| crystal | symmetry | system | method | result |
|---|---|---|---|---|
| Au5Ag4Ge (110) | P4/mmm | slab thickness = 8.2 Å | hybrid DFT (HSE06) | work function 4.50 eV |
| Zr3Zn3N | Fd-3m | - | vdW-DF-cx | density of states within about 0.4 eV of the Fermi level 0.656 states/eV per atom |